Simulation summary

a bilayer of WSiGeN4 (N-Si-N-W-N-Ge-N from the bottom) sliding from AbBcBbA BaAcAaB to AbBcBbA CbBaBbC stacking, sites lettered from the bottom, anions in capitals
functional: r2SCAN+rVV10
remark: not checked against measurements
magnitude of the electrostatic potential step across a lone WSiGeN₄ layer on this lattice: 0.501 V
change in the electrostatic potential offset (upper vacuum plateau minus lower): 88.8 mV
switchable 2D polarisation (half the magnitude of the change in vertical dipole per unit area): 0.393 pC/m
interlayer binding energy (in AbBcBbA BaAcAaB stacking): 30.41 meV/Å²
sliding barrier (out of AbBcBbA BaAcAaB stacking): 45.69 meV per unit cell
sliding barrier per area (out of AbBcBbA BaAcAaB stacking): 6.085 meV/Å²